Simulation summary

Q: What does r²SCAN give for Ag diffusion along the coincidence interface of Cu(111) with Ta-terminated trigonal Ta2N(0001) (13:9 coincidence cell, rotation angle 13.9°, Ta2N strained by -1.2% and -1.2%) (remark: this method missed its lab check; an idealized interface)?
A: The solute segregation energy from the preferred site in bulk copper (negative for binding) is -0.16 eV.

Task: estimate the r²SCAN result for Zn diffusion along the coincidence interface of Cu(111) with O-terminated α-quartz SiO2(0001) (matched at 4:1 surface cells, rotated by 0°, SiO2 strained by 2.8% and 2.8%) (remark: this method missed its lab check; an idealized interface).
Answer: solute segregation energy from the preferred site in bulk copper (negative for binding) -0.42 eV

Task: estimate the GGA-PBEsol result for diffusion of O along the Σ11 (332)[1-10] symmetric tilt GB in fcc Cu (remark: the same calculation in r2SCAN missed its lab check).
Answer: solute segregation energy from the preferred site in bulk copper (negative for binding) -1.06 eV

Task: estimate the RPBE result for interfacial diffusion of Cl at the Cu(111)/Ru(0001) coincidence interface (coincidence lattice with 13:12 surface cells, θ = 16.1°, ε(Ru) = -2.7%, -2.7%) (remark: the same calculation in r2SCAN missed its lab check; an idealized interface).
Answer: solute segregation energy from the preferred site in bulk copper (negative for binding) -0.42 eV

Task: estimate the r²SCAN result for Sn diffusion along the coincidence interface of Cu(111) with C-terminated 3C-SiC(-1-1-1) (13:9 coincidence cell, rotation angle 13.9°, SiC strained by -1.4% and -1.4%) (remark: this method missed its lab check; an idealized interface).
Answer: solute segregation energy from the preferred site in bulk copper (negative for binding) -0.30 eV

Task: estimate the GGA-PBEsol result for Au diffusion along the Cu(111)/Ti-terminated TiN(111) coincidence interface (4:3 coincidence cell, rotation angle 30°, TiN strained by -2.4% and -2.4%) (remark: the same calculation in r2SCAN missed its lab check; an idealized interface).
Answer: solute segregation energy from the preferred site in bulk copper (negative for binding) -0.25 eV

Q: What does RPBE give for Ge diffusion along the coincidence interface of Cu(111) with Ta-terminated WC-type TaN(0001) (matched at 4:3 surface cells, rotated by 30°, TaN strained by -0.6% and -0.6%) (remark: the same calculation in r2SCAN missed its lab check; an idealized interface)?
A: The solute segregation energy from the preferred site in bulk copper (negative for binding) is -0.40 eV.